monoclinic SrSnGeO5 (space group C2/c, #15), neutral H interstitial, 32-atom cell, chemical potentials of the pure elements by PBEsol -> formation energy 1.13 eV
monoclinic ordered Ga0.2Al0.8N (space group Cm, #8), neutral Ga vacancy defect, 50-atom cell, chemical potentials of the pure elements by r²SCAN -> formation energy 7.44 eV